DFT results

| Crystal | Space group | System | Functional | Remark | Workfunction [eV] | observed |
|---|---|---|---|---|---|---|
| hcp Y | P63/mmc | (11-20) surface, 3.6 Å film | DFT-PBEsol | - | 2.84 | Y (hcp, P63/mmc): work function = 3.1 eV (polycrystal) |
| CoRu3(100) slab | Imm2 | 4.0 Å slab | DFT-PBEsol | - | 4.50 | - |
| AgMgN(010) slab | Pnma | 3.6 Å slab | vdW-DF-C09 | doubtful | 3.83 | - |
| PdCo(100) slab | Pmmn | 9.2 Å slab | DFT (LDA) | - | 4.54 | - |
| Ni3Pt(100) slab | C2/m | 12.7 Å slab | DFT-PBE | - | 5.21 | - |
| TaWS4 | - | La substituting for Ta in a sheet, 1 in 6 | RPBE | - | 5.69 | - |
| MnZnTe2 | P-3m1 | (10-10) surface, 14.2 Å film | DFT-PBE | - | 4.83 | - |
| MoPBr | P63mc | isolated sheet, 2 ML | DFT (LDA) | doubtful | 5.92 | - |